Computed values

MgC4H4O4 (C2), neutral H interstitial, 26-atom cell, from the pure elements by LDA (remark: doubtful: it includes the strain energy of another functional's geometry) => defect formation energy 2.0 eV